TiSn3NbS10 (space group P3m1, no. 156), neutral sulfur-site vacancy (VS) (site 7 of 10), 45-site supercell | r2SCAN | density of states within about 0.4 eV of the Fermi level 0.191 states/eV per atom
Ti3VCo4 (space group P4/mmm) | SevenNet-0 (machine-learned potential) (remark: without LO-TO splitting) | highest zone-center phonon 207 cm⁻¹